Computed values

compound	space group	case	functional	frequency of the lowest Γ-point optical mode (negative values denote imaginary frequencies) [cm-1]
rhombohedral In<sub>2</sub>Ga<sub>2</sub>AsP<sub>3</sub>	R3m, rhombohedral	under 2 GPa	r2SCAN	43.00